Simulation summary

[SCAN] triclinic AlInSe3TeZn (P1) (remark: doubtful: it includes the strain energy of another functional's geometry): ΔEf = -0.7 eV/atom
[PET-OMAD-S (machine-learned potential)] cubic Pd-Mg-Sn compound PdMgSn (F-43m): arithmetic mean of the Voigt and Reuss shear moduli = 22.72 GPa, Young's modulus E in the Hill approximation = 62.37 GPa, elastic constant C11 = 110.7 GPa, elastic constant C12 = 66.78 GPa, elastic constant C44 = 23.25 GPa, νH = 0.372
[LDA] monoclinic AuCl2IK2Rb2 (P2/m): calculated energy band gap = 3.0 eV
[r2SCAN+D4] tetragonal Ag2BeSe4Si (I-4) (remark: doubtful: it includes the strain energy of another functional's geometry): ΔEf = -0.5 eV/atom